Task: estimate the LDA result for Cd2Zn3S2Se3 in R3m (remark: doubtful: it includes the strain energy of another functional's geometry).
Answer: formation enthalpy -0.60 eV per atom

Q: What does EV93 give for ThHfBr8 in I-4m2 (on the lattice of HfThCl8)?
A: The calculated band gap is 2.79 eV.